DFT results

product-side complex on the gas-phase ligand-exchange pathway from TiCl4 + Al(CH3)3 to Ti(CH3)Cl3 + Al(CH3)2Cl, total electron spin 0 by ωB97M-V//ωB97X-D3(BJ) (remark: not checked against measurements) => ΔH(298 K) relative to separated reactants -87.9 kJ/mol
the reactant complex of the gas-phase ligand exchange Rh(C2H4)2Cp + Al(CH3)3 → Rh(C2H4)2(CH3) + Al(CH3)2Cp, singlet by ωB97M-V//ωB97X-D3(BJ) (remark: not checked against measurements) => ΔH(298 K) relative to separated reactants -45.5 kJ/mol